## NbMo3Se6Te2 (P3m1), -0.8% biaxial strain in the (0001) plane
rev-vdW-DF2 results
energy difference ΔE with respect to the unstrained lattice: 1.779 meV/atom
average of the two in-plane principal stresses (tension taken as positive): -1.534 GPa

## C3H3BrN2O3 (No. 11)
rVV10 results
electron band mass: 4.12 mₑ

## Te4As3PS2 (Cm)
HSE06+D3(BJ) results
calculated smallest valence-to-conduction band gap at the same k-point: 0.786 eV

## 1T-HfSe2 (No. 164), +4.5% uniaxial deformation along [1-100]
DFT-LDA results
mean atomic volume: 23.6 A^3/atom

## HfCa2O4 (No. 139)
SevenNet-l3i5 (machine-learned potential) results
remark: without LO-TO splitting
top zone-centre optical mode: 642 cm-1

## ordered Sn0.5Ge0.5O2, two-dimensional crystal
PBEsol+D3 results
electron affinity (EA): 5.46 eV

## RuTa3 (No. 123), biaxially strained by +0.75% in the (001) plane
MACE-MPA-0 (machine-learned potential) results
mean atomic volume: 17.2 A^3/atom

## Ga2BN3 (Imm2), at 7.5 GPa
HSE06 hybrid DFT results
calculated energy band gap: 4.26 eV

## Fe2MnSi3 (No. 65)
MS-B86bl results
ΔE_f: -0.25 eV atom⁻¹

## NiCoBa2Sb2 (No. 187)
DFT (PBEsol) results
S-wave velocity of the polycrystalline material: 1.892 km s⁻¹
Debye temperature from elastic wave velocities: 210.2 K

## Sc3Se2S (No. 71)
DFT (PBEsol) results
mean atomic volume: 18.9 A^3/atom

## ordered As2S1.5Te1.5, two-dimensional crystal, -1.5% in-plane biaxial strain
DFT-LDA results
remark: doubtful
electron affinity (EA): 4.88 eV